Relaxed structures from a DFT study of MgCp2 adsorbed on fluorinated wurtzite ZnO(10-10), with 11.9 F per nm²

They can include metastable forms and reference structures, such as a clean host or a free molecule. Learned potentials proposed many of the starting structures, and made any amorphous part.

A slab (C10F32H10MgO48Zn64), relaxed in r2SCAN+rVV10 with the first 72 atoms held:
165
Lattice="12.9027 0 0 0 10.3924 0 0 0 34" pbc="T T F"
F 0.228 5.084 5
F 6.679 5.086 5.002
F 0.231 10.291 5
F 6.679 10.28 5.001
F 3.348 4.795 5.56
F 9.8 4.792 5.567
F 3.35 9.99 5.565
F 9.803 9.985 5.575
Zn 5.143 0.086 6.165
Zn 11.598 0.092 6.163
Zn 5.142 5.278 6.165
Zn 11.596 5.282 6.166
Zn 1.609 5.006 6.352
Zn 8.059 5.004 6.354
Zn 1.609 10.204 6.354
Zn 8.057 10.197 6.355
O 4.894 1.881 6.752
O 11.345 1.885 6.753
O 4.891 7.072 6.755
O 11.343 7.074 6.755
F 1.657 1.815 6.924
F 8.106 1.809 6.923
F 1.655 7.01 6.924
F 8.105 7.008 6.924
Zn 6.365 2.623 7.646
Zn 12.816 2.628 7.646
O 0.067 4.546 7.565
O 6.515 4.541 7.564
Zn 6.362 7.818 7.645
Zn 12.815 7.821 7.645
O 0.065 9.74 7.562
O 6.511 9.736 7.564
Zn 3.394 2.386 7.68
Zn 9.843 2.387 7.68
Zn 3.392 7.582 7.68
Zn 9.842 7.583 7.68
F 2.96 4.326 7.984
F 9.396 4.321 7.989
F 2.952 9.521 7.987
F 9.393 9.515 7.994
Zn 0.012 5.168 9.414
Zn 6.463 5.165 9.413
Zn 0.011 10.362 9.412
Zn 6.462 10.361 9.413
O 0.015 1.943 9.505
O 6.466 1.941 9.506
O 0.015 7.141 9.506
O 6.466 7.138 9.506
O 3.229 1.921 9.574
O 9.68 1.92 9.573
O 3.228 7.118 9.574
O 9.68 7.115 9.574
Zn 3.212 5.186 9.766
Zn 9.664 5.185 9.766
Zn 3.213 10.382 9.767
Zn 9.664 10.382 9.767
Zn 1.595 2.583 10.441
Zn 4.875 2.57 10.447
Zn 8.046 2.583 10.441
Zn 11.327 2.569 10.447
Zn 1.595 7.781 10.441
Zn 4.876 7.765 10.447
Zn 8.047 7.78 10.441
Zn 11.326 7.766 10.447
O 1.552 4.545 10.519
O 4.884 4.542 10.481
O 8.002 4.544 10.52
O 11.336 4.541 10.481
O 1.551 9.742 10.519
O 4.884 9.737 10.481
O 8.002 9.741 10.52
O 11.336 9.738 10.481
Zn 4.908 0.002 12.341
O 1.564 1.93 12.327
O 11.357 1.945 12.338
O 8.005 1.961 12.304
Zn 4.903 5.193 12.335
Zn 11.383 5.171 12.34
O 11.335 7.141 12.339
O 1.554 7.16 12.314
O 4.874 7.173 12.348
O 7.987 7.179 12.315
Zn 11.316 10.367 12.344
O 4.913 1.97 12.35
Zn 1.593 5.19 12.386
Zn 8.012 5.215 12.357
Zn 1.563 10.356 12.386
Zn 8.007 10.391 12.39
Zn 9.682 2.626 12.995
Zn 9.67 7.798 13.047
Zn 3.22 2.564 13.072
Zn 3.199 7.842 13.078
O 3.264 4.503 13.18
O 9.682 4.557 13.155
O 9.661 9.729 13.237
O 0.025 4.484 13.287
O 6.462 4.568 13.336
O 12.869 9.719 13.281
O 3.269 9.788 13.255
Zn 6.486 2.591 13.425
Zn 0.01 7.748 13.44
Zn 6.448 7.821 13.394
O 6.438 9.791 13.393
Zn 0.023 2.523 13.459
F 9.472 1.755 14.766
F 2.959 6.828 14.765
F 9.387 6.919 14.829
F 3.078 1.889 14.965
Zn 3.463 4.908 15.073
Zn 9.854 4.977 15.05
Zn 6.416 5.352 15.136
Zn 9.865 10.206 15.135
Zn 12.809 5.06 15.174
O 12.872 6.973 15.242
Zn 3.283 10.208 15.178
Zn 12.856 10.344 15.171
Zn 6.305 0.045 15.253
O 0.108 1.867 15.327
O 6.612 1.954 15.276
O 6.506 7.268 15.265
F 1.595 9.118 15.292
F 1.71 4.329 15.736
F 8.126 4.428 15.828
O 11.29 4.265 15.928
F 8.11 9.659 15.921
O 11.356 9.616 16.034
O 4.96 4.662 16.113
O 4.816 9.759 16.258
Zn 8.236 2.379 16.38
Zn 1.596 7.413 16.361
Zn 8.116 7.641 16.434
Zn 1.68 2.281 16.536
Zn 11.613 7.819 16.597
Zn 11.654 2.578 16.721
Zn 5.511 2.958 16.669
Zn 5.167 7.872 16.739
F 2.32 0.349 16.965
F 9.87 1.839 17.201
F 3.343 7.278 17.171
F 9.838 7.353 17.258
F 4.115 2.033 17.535
F 7.035 2.716 17.845
F 6.776 7.602 17.818
F 0.285 7.718 17.763
Mg 4.01 0.171 18.001
C 1.206 2.729 18.491
C 12.721 2.284 18.638
H 2.063 4.786 18.65
C 1.186 4.152 18.671
H 12.417 1.259 18.823
H 2.022 2.123 18.877
C 11.941 3.433 18.871
C 12.786 4.574 18.856
H 12.461 5.598 18.974
H 10.876 3.437 19.07
H 4.812 7.753 19.216
C 4.572 8.779 19.454
H 6.58 9.754 19.515
C 5.515 9.824 19.676
H 2.367 8.693 19.788
C 3.288 9.257 19.825
C 4.815 0.542 20.19
C 3.441 0.193 20.283
H 5.247 1.497 20.449
H 2.653 0.823 20.672

A slab (F32O48Zn64), relaxed in r2SCAN+rVV10 with the first 72 atoms held:
144
Lattice="12.9027 0 0 0 10.3924 0 0 0 30" pbc="T T F"
F 0.228 5.084 5
F 6.679 5.086 5.002
F 0.231 10.291 5
F 6.679 10.28 5.001
F 3.348 4.795 5.56
F 9.8 4.792 5.567
F 3.35 9.99 5.565
F 9.803 9.985 5.575
Zn 5.143 0.086 6.165
Zn 11.598 0.092 6.163
Zn 5.142 5.278 6.165
Zn 11.596 5.282 6.166
Zn 1.609 5.006 6.352
Zn 8.059 5.004 6.354
Zn 1.609 10.204 6.354
Zn 8.057 10.197 6.355
O 4.894 1.881 6.752
O 11.345 1.885 6.753
O 4.891 7.072 6.755
O 11.343 7.074 6.755
F 1.657 1.815 6.924
F 8.106 1.809 6.923
F 1.655 7.01 6.924
F 8.105 7.008 6.924
Zn 6.365 2.623 7.646
Zn 12.816 2.628 7.646
O 0.067 4.546 7.565
O 6.515 4.541 7.564
Zn 6.362 7.818 7.645
Zn 12.815 7.821 7.645
O 0.065 9.74 7.562
O 6.511 9.736 7.564
Zn 3.394 2.386 7.68
Zn 9.843 2.387 7.68
Zn 3.392 7.582 7.68
Zn 9.842 7.583 7.68
F 2.96 4.326 7.984
F 9.396 4.321 7.989
F 2.952 9.521 7.987
F 9.393 9.515 7.994
Zn 0.012 5.168 9.414
Zn 6.463 5.165 9.413
Zn 0.011 10.362 9.412
Zn 6.462 10.361 9.413
O 0.015 1.943 9.505
O 6.466 1.941 9.506
O 0.015 7.141 9.506
O 6.466 7.138 9.506
O 3.229 1.921 9.574
O 9.68 1.92 9.573
O 3.228 7.118 9.574
O 9.68 7.115 9.574
Zn 3.212 5.186 9.766
Zn 9.664 5.185 9.766
Zn 3.213 10.382 9.767
Zn 9.664 10.382 9.767
Zn 1.595 2.583 10.441
Zn 4.875 2.57 10.447
Zn 8.046 2.583 10.441
Zn 11.327 2.569 10.447
Zn 1.595 7.781 10.441
Zn 4.876 7.765 10.447
Zn 8.047 7.78 10.441
Zn 11.326 7.766 10.447
O 1.552 4.545 10.519
O 4.884 4.542 10.481
O 8.002 4.544 10.52
O 11.336 4.541 10.481
O 1.551 9.742 10.519
O 4.884 9.737 10.481
O 8.002 9.741 10.52
O 11.336 9.738 10.481
O 1.552 1.919 12.312
O 4.946 1.945 12.321
O 11.339 1.948 12.322
O 8.017 1.966 12.328
Zn 4.888 5.194 12.345
Zn 11.367 5.19 12.34
O 1.546 7.179 12.329
O 7.986 7.155 12.306
O 11.354 7.157 12.342
Zn 11.348 10.366 12.348
Zn 8.018 0 12.377
Zn 1.574 5.217 12.382
Zn 8.007 5.196 12.367
O 4.86 7.166 12.355
Zn 1.569 10.332 12.394
Zn 4.908 10.361 12.355
Zn 3.243 2.549 12.969
Zn 9.677 2.638 13.012
Zn 9.664 7.776 13.019
Zn 3.193 7.847 13.131
O 3.229 4.478 13.159
O 9.685 4.568 13.209
O 9.679 9.713 13.204
O 3.264 9.791 13.235
O 0.01 4.499 13.303
O 6.452 4.553 13.331
O 6.471 9.747 13.34
Zn 0.013 2.535 13.378
Zn 6.47 2.584 13.439
Zn 6.447 7.781 13.414
O 12.877 9.777 13.359
Zn 0.02 7.788 13.481
F 9.724 1.749 14.814
F 3.191 1.852 14.831
F 2.99 6.743 14.782
F 9.398 6.971 14.833
Zn 3.421 4.844 15.06
Zn 9.799 5.051 15.108
F 1.68 8.884 15.133
Zn 9.917 10.084 15.082
Zn 6.308 0.021 15.191
Zn 12.72 5.079 15.17
Zn 6.377 5.26 15.176
Zn 3.242 10.156 15.239
O 6.536 1.938 15.287
O 0.005 1.986 15.3
O 12.807 6.979 15.266
O 6.53 7.17 15.268
Zn 0.107 10.349 15.294
F 1.632 4.375 15.871
F 8.1 4.384 15.9
F 8.141 9.665 15.865
O 4.833 9.651 16.045
O 11.225 4.357 16.056
O 4.917 4.502 16.056
O 11.408 9.723 16.094
Zn 1.729 2.353 16.242
Zn 11.226 2.471 16.161
Zn 1.589 7.354 16.395
F 1.739 0.409 16.538
Zn 7.967 2.402 16.542
Zn 8.039 7.681 16.482
Zn 5.102 7.864 16.642
Zn 11.602 7.89 16.639
Zn 5.108 2.725 16.68
F 3.332 7.295 17.219
F 9.685 2.08 17.279
F 3.295 2.522 17.342
F 9.789 7.465 17.252
F 0.271 7.682 17.772
F 6.65 7.754 17.821
F 6.594 2.487 17.888
